Simulation summary

formula	space group	case	theory	remark	result
CaAg2In	P63/mmc	(10-10) surface, 4.1 Å film	SOGGA	doubtful	mean density of states in a window of roughly ±0.2 eV centred on E_F 0.479 states/eV per atom
NbZr4HfN6	P3m1	O replacing N (site 5 of 6), substituted fraction x = 1/18	OFR2	doubtful: it includes the strain energy of another functional's geometry	energy of substitution -1.15 eV
BaCF	C2/m	(010) slab, 10.8 Å slab	HISS	-	calculated E_g^dir 4.618 eV
Al6Pd4Ca	P-6m2	Pt replacing Pd (9-fold site), substituted fraction x = 1/12	mBEEF	doubtful: it includes the strain energy of another functional's geometry	energy of substitution -0.81 eV